Simulation summary

Within WC, the Zr(V)^{0} defect in Zr2VN3 (P-3m1) (calculated in a cell of 24 atoms) (remark: doubtful) is found to have a density of states within about 0.4 eV of the Fermi level of 0.440 states/eV per atom.
The B(Se) defect (3-fold site) in Mo6InSe8 Chevrel phase (1 in every 16 substituted) was studied in DFT (PBEsol), where its density of states within about 0.4 eV of the Fermi level equals 0.520 states/eV per atom.
ordered HfS0.5Se0.5Te (Cm) was studied in DFT (LDA), where its density of states within about 0.4 eV of the Fermi level equals 0.193 states/eV per atom.
ordered Hf0.5Ti0.5Se2 (P-3m1) was studied in rev-vdW-DF2, where its density of states within about 0.4 eV of the Fermi level equals 0.279 states/eV per atom.
Te (tellurium) (Pm-3m) was studied in DFT (PBEsol), where its density of states within about 0.4 eV of the Fermi level equals 0.574 states/eV per atom.
The Nb(Mo) defect (site 1 of 2) in delta-molybdenum mononitride (P63mc) (1 in every 16 substituted) was studied in DFT (PBEsol), where its density of states within about 0.4 eV of the Fermi level equals 0.414 states/eV per atom.
The V(Bi)^{0} defect in CaHgBi (F-43m) (calculated in a cell of 24 atoms) was studied in DFT (PBEsol), where its density of states within about 0.4 eV of the Fermi level equals 0.404 states/eV per atom.
A neutral Mo-on-Ta antisite in NbTaMo2 (I4/mmm) (under -3% of biaxial strain in the (001) plane, 32-atom cell) was studied in DFT (LDA), where its density of states within about 0.4 eV of the Fermi level equals 0.608 states/eV per atom.
Within LDA (VWN), Fe6Co4NiPd (I4/mmm) is found to have a density of states within about 0.4 eV of the Fermi level of 0.942 states/eV per atom, a spin polarisation near the Fermi level of -55.26 % and a largest spin moment on one atom of 2.762 μB.
The Se(Te)^{0} defect in GeSb2Se2Te2 (R-3m) (calculated in a cell of 28 atoms) was studied in DFT (r2SCAN) (remark: doubtful: the cells may differ in a second way, such as a distortion that only some of them made, so their differences needn't come from the stated change), where its density of states within about 0.4 eV of the Fermi level equals 0.272 states/eV per atom.
Within DFT (r2SCAN), the Al(Sn) defect (site 5 of 5) in ordered Sn0.5Ge0.5 (Imm2) (1 in every 15 substituted) is found to have a density of states within about 0.4 eV of the Fermi level of 0.112 states/eV per atom.
Within DFT (LDA), the O(i)^{0} defect in TiVO4 (Pc) (calculated in a cell of 36 atoms) is found to have a density of states within about 0.4 eV of the Fermi level of 0.364 states/eV per atom, a spin polarisation near the Fermi level of 76.17 %, a net spin moment of the cell of 5.997 μB and a largest spin moment on one atom of 0.994 μB.
The O(N) defect (next to 1 Hf and 5 Ti) in ordered Hf0.4Ti0.6N (I4/mmm) (20% O-doped) was studied in DFT (PBE), where its density of states within about 0.4 eV of the Fermi level equals 0.417 states/eV per atom.
Ga substituting for Al (site 7 of 7) in Al13Os4 (C2/m) (3.85% Ga) was studied in DFT (r2SCAN), where its density of states within about 0.4 eV of the Fermi level equals 0.229 states/eV per atom.
Ag8OF3 (P-3m1) was studied in BLYP, where its density of states within about 0.4 eV of the Fermi level equals 0.155 states/eV per atom and its energy of mixing from Ag2F and Ag2O in the P-3m1 structure equals -12.05 meV/atom.
Within DFT (PBE), LiInTaNbN4 (F222) is found to have a density of states within about 0.4 eV of the Fermi level of 0.295 states/eV per atom.